Formula; Symmetry; Theory; Remark; Result
rhombohedral Hf6O; R-3; r2SCAN meta-GGA; -; "Hf root mean square displacement (1D RMSD) at 298 K 0.064 angstrom; O root mean square displacement (1D RMSD) at 298 K 0.070 angstrom"
orthorhombic Y2MnGe4O12; Cmme; r2SCAN+U; without LO-TO splitting; highest Γ-point phonon frequency 844 cm⁻¹
trigonal BaSr2S3; P-3m1; r2SCAN+rVV10; -; "average second-order on-site IFC of Ba atoms 83 N/m; average second-order on-site IFC of Sr atoms 81 N/m; average second-order on-site IFC of S atoms 74 N/m"
tetragonal Cu2InAlSe4; I-42m; r2SCAN meta-GGA; -; "average phonon frequency of the Cu atoms 115 cm⁻¹; average phonon frequency of the In atoms 121 cm⁻¹; average phonon frequency of the Al atoms 303 cm⁻¹; average phonon frequency of the Se atoms 158 cm⁻¹"